Computed values

- tetragonal lead(IV) sulfide (I4/mcm, No. 140), electron carriers: r2SCAN + SOC (remark: The undoped crystal's own electrons and holes change the coefficient by 10 μV/K or more up to 10¹⁹ per cm³ at 300 K, up to 10¹⁹ at 600 K and up to 10²⁰ at 900 K, and the second set's often at heavier doping and lower temperature too. Those values hang on the gap, and on giving electrons and holes the same relaxation time. r2SCAN usually makes a gap too narrow. HSE06 gives these bands a gap of 0.25 eV) Seebeck coefficient at 600 K (doping 1e+18 per cm³) -61 μV/K, Seebeck coefficient at 600 K (doping 1e+19 per cm³) -150 μV/K, Seebeck coefficient at 600 K (doping 1e+20 per cm³) -123 μV/K, Seebeck coefficient at 600 K (doping 1e+21 per cm³) -34 μV/K
- tetragonal BaSr₂CaSb₂O (I4mm, No. 107): r2SCAN + SOC (remark: The undoped crystal's own electrons and holes change the coefficient by 10 μV/K or more up to 10¹⁸ per cm³ at 900 K, and the second set's often at heavier doping and lower temperature too. Those values hang on the gap, and on giving electrons and holes the same relaxation time. r2SCAN usually makes a gap too narrow. HSE06 gives these bands a gap of 1.27 eV) undoped conductivity over relaxation time (600 K) 0.00015 ×10¹⁸ per Ω m s, undoped conductivity over relaxation time (900 K) 0.0077 ×10¹⁸ per Ω m s